Calculated properties

[r2SCAN meta-GGA] zinc-blende gallium monophosphide, Bᵢ diffusion, path: the lowest for long-range travel, charge -1 (remark: a rival form or path lies close; not checked against measurements): ΔV_m (> 0 if the migration barrier rises under compression) = 3.4 Å^3, minimum ∂E_m/∂ε_biax over orientations, (001) plane, tensile strain positive = -118 meV/%, biaxial strain sensitivity of the activation energy for migration, (001) plane, tension positive, signed maximum over orientations = 102 meV/%, min. dE_m/dε over orientations (uniaxial stress ∥ [110], tensile ε > 0) = -98 meV/%, upper limit over orientations of the slope of hopping barrier versus tensile strain, uniaxial loading along [110] = 54 meV/%